First-principles data

Cs4U(SCN)8 (P4/n)
functional: r²SCAN+rVV10
electron eff. mass (ab plane): 16 m_e

VAsO2Br (P2_1/m)
functional: r²SCAN+U
electron effective mass at 4° from c*: 1.2 m_e
b-axis electron effective mass: 1.5 m_e
electron effective mass in a direction tilted 4 degrees from the a axis: 2.2 m_e

SrSnO3 (Cmcm)
functional: r2SCAN
electron effective mass along [100]: 0.28 m_e
b-axis electron effective mass: 0.37 m_e
c-axis electron effective mass: 0.41 m_e

CsSnPS4 (Pnma)
functional: r²SCAN+rVV10
c-axis electron effective mass: 0.35 m_e
b-axis electron effective mass: 1.9 m_e
electron effective mass along [100]: 7.3 m_e

MgAl2O4 (R3m)
functional: r2SCAN
electron eff. mass (ab plane): 0.41 m_e
c-axis electron effective mass: 0.60 m_e

PbFe2O(BO3)2 (R32)
functional: r²SCAN+U
electron eff. mass (ab plane): 48 m_e

AgMg5O6 (C2/m)
functional: r2SCAN
b-axis electron effective mass: 2.5 m_e
electron effective mass at 3° from [101]: 5.0 m_e

MnV2Se2S2 (C2/m)
functional: r2SCAN
electron mass 2° off the c-axis: 0.88 m_e
electron effective mass m* along a direction tilted 2° from the reciprocal axis a*: 2.1 m_e
b-axis electron effective mass: 5.8 m_e